rock-salt VH (space group Fm-3m) was studied in HSE06, where its theoretical energy gap equals 0.0 eV. BiAuHfTe4 (space group P63mc) was studied in r2SCAN+rVV10, where its ΔHf equals -0.4 eV/atom. MnScO3 (space group P63cm) was studied in r2SCAN+U, where its atomic volume equals 11 A^3/atom. Rh3F4 (space group R-3) was studied in r2SCAN, where its crystal density equals 6.60 g/cc, its signed distance to the hull of all other phases (positive above) equals 381 meV per atom and its cohesion energy equals 3.83 eV/atom. Within r2SCAN, Ag3Al11O18 (space group C2/m) is found to have a theoretical energy gap of 2.7 eV. Y7B (space group R-3m) was studied in r2SCAN (remark: the magnetic order is undecided), where its net spin moment equals 0.5 Bohr magnetons per atom. Within r2SCAN+rVV10, SnNbO3 (space group Fd-3m) is found to have a ΔHf of -2.2 eV/atom. NaFeSiBO6 (space group P2_1) was studied in HSE06, where its theoretical energy gap equals 1.3 eV.